First-principles data

## cristobalite-like GeSe2 [I-42d], interstitial Li
r²SCAN+rVV10 results
closest lithium–selenium distance, charge state +1: 2.56 Å

## MgZnSe2 [P-4m2], Li-for-Zn substitution, alloy with an ordered atomic arrangement
HSE06 hybrid DFT results
remark: this charge state isn't settled
closest lithium–selenium distance, charge state +1: 2.38 Å
Li displacement from the ideal lattice site, charge state +1: 0.57 Å